Computed values

HISS run on a Si vacancy near the interface of SiO2 on Si0.75Ge0.25(001) strained to Si, 3.5 Å into the Si0.75Ge0.25 from interface 1, at a site bonded to 1 Ge + 3 Si (remark: one site in one model; one charge is only metastable; a nearby site is lower; a lower state of another sort isn't counted; includes a wider rearrangement of the stack; the same calculation in HSE06 missed its lab check) finished: +1/0 trap level above the Si0.75Ge0.25 valence band edge = -0.22 eV